NbRuPt (Cmcm) by r²SCAN => interband ε2 (3 eV) 26, interband ε2 (5 eV) 11
Pd3ZnIn3 (R-3m) by r²SCAN => interband ε2 (0.5 eV) 45, interband ε2 (0.75 eV) 17, interband ε2 (1 eV) 10, interband ε2 (1.25 eV) 8.3, interband ε2 (1.5 eV) 4.8, interband ε2 (2 eV) 4.3
Sr3IrZn (Pmmn) by r²SCAN => interband ε2 (3 eV) 9.3, interband ε2 (5 eV) 2.7
tetragonal Ca₂IrCu₃Ge₄ (P4̄m2, tetragonal) by r²SCAN => interband ε2 (3 eV) 8.2, interband ε2 (5 eV) 8.1
monoclinic Pd₇In₅ (C2/m, monoclinic) by r²SCAN => interband ε2 (3 eV) 7.8, interband ε2 (5 eV) 6.3
Co5Zn2SiB2 (P4/mbm) by r²SCAN => interband ε2 (0.5 eV) 55, interband ε2 (0.75 eV) 39, interband ε2 (1 eV) 31, interband ε2 (1.25 eV) 32, interband ε2 (1.5 eV) 27, interband ε2 (2 eV) 17
orthorhombic Y₃Pd₂Ag (Cmmm, orthorhombic) by r²SCAN => interband ε2 (3 eV) 5.0, interband ε2 (5 eV) 8.8
rhombohedral AgBiIn₄Se₈ (R3m, rhombohedral) by r2SCAN+rVV10 => interband ε2 (3 eV) 7.5, interband ε2 (5 eV) 9.6
rhombohedral bismuth antimonide (BiSb) (R3̄m, rhombohedral) by r2SCAN+rVV10 => interband ε2 (0.5 eV) 88, interband ε2 (0.75 eV) 63, interband ε2 (1 eV) 60, interband ε2 (1.25 eV) 65, interband ε2 (1.5 eV) 59, interband ε2 (2 eV) 45
rhombohedral La₄RhAgAu₂ (R3̄m, rhombohedral) by r²SCAN => interband ε2 (0.5 eV) 51, interband ε2 (0.75 eV) 30, interband ε2 (1 eV) 22, interband ε2 (1.25 eV) 15, interband ε2 (1.5 eV) 12, interband ε2 (2 eV) 19
CaZn2Ga3 (Immm) by r²SCAN => interband ε2 (0.5 eV) 93, interband ε2 (0.75 eV) 68, interband ε2 (1 eV) 57, interband ε2 (1.25 eV) 50, interband ε2 (1.5 eV) 37, interband ε2 (2 eV) 26
tetragonal Ba₄SrZn₅ (P4/mmm, tetragonal) by r²SCAN => interband ε2 (0.5 eV) 42, interband ε2 (0.75 eV) 32, interband ε2 (1 eV) 27, interband ε2 (1.25 eV) 16, interband ε2 (1.5 eV) 11, interband ε2 (2 eV) 12
hexagonal TiAuZn₄ (P6/mmm, hexagonal) by r²SCAN => interband ε2 (0.5 eV) 73, interband ε2 (0.75 eV) 37, interband ε2 (1 eV) 29, interband ε2 (1.25 eV) 28, interband ε2 (1.5 eV) 23, interband ε2 (2 eV) 13
tetragonal Hf₄IrSi (P4/mcc, tetragonal) by r²SCAN => interband ε2 (0.5 eV) 94, interband ε2 (0.75 eV) 50, interband ε2 (1 eV) 32, interband ε2 (1.25 eV) 36, interband ε2 (1.5 eV) 26, interband ε2 (2 eV) 19
rhombohedral NdMo₆S₈ (R3̄, rhombohedral) by r²SCAN => interband ε2 (3 eV) 14, interband ε2 (5 eV) 11
orthorhombic SrNi₅Sn₂ (Immm, orthorhombic) by r²SCAN => interband ε2 (0.5 eV) 80, interband ε2 (0.75 eV) 49, interband ε2 (1 eV) 37, interband ε2 (1.25 eV) 28, interband ε2 (1.5 eV) 20, interband ε2 (2 eV) 12
cubic CaPb₃ (Pm3̄m, cubic) by r²SCAN => interband ε2 (3 eV) 5.1, interband ε2 (5 eV) 6.8
hexagonal CaRh₆SiP₃ (P6̄m2, hexagonal) by r²SCAN => interband ε2 (0.5 eV) 46, interband ε2 (0.75 eV) 36, interband ε2 (1 eV) 26, interband ε2 (1.25 eV) 21, interband ε2 (1.5 eV) 20, interband ε2 (2 eV) 22
Nb2Ni3Rh3 (Pmmm) by r²SCAN => interband ε2 (3 eV) 33, interband ε2 (5 eV) 7.9
cubic Pd₁₃Te₃ (Fd3̄m, cubic) by r²SCAN => interband ε2 (0.5 eV) 105, interband ε2 (0.75 eV) 50, interband ε2 (1 eV) 28, interband ε2 (1.25 eV) 27, interband ε2 (1.5 eV) 20, interband ε2 (2 eV) 16
monoclinic Zr₂TiNi₄P₄ (Pm, monoclinic) by r²SCAN => interband ε2 (3 eV) 14, interband ε2 (5 eV) 9.9
monoclinic AgSb₄ (P2₁/c, monoclinic) by r2SCAN+rVV10 => interband ε2 (0.5 eV) 28, interband ε2 (0.75 eV) 22, interband ε2 (1 eV) 18, interband ε2 (1.25 eV) 17, interband ε2 (1.5 eV) 17, interband ε2 (2 eV) 21
tetragonal Y₄CuAg (P4/mmm, tetragonal) by r²SCAN => interband ε2 (0.5 eV) 68, interband ε2 (0.75 eV) 42, interband ε2 (1 eV) 39, interband ε2 (1.25 eV) 25, interband ε2 (1.5 eV) 20, interband ε2 (2 eV) 12
eta-diiron carbide by r²SCAN => interband ε2 (0.5 eV) 49, interband ε2 (0.75 eV) 38, interband ε2 (1 eV) 36, interband ε2 (1.25 eV) 29, interband ε2 (1.5 eV) 25, interband ε2 (2 eV) 19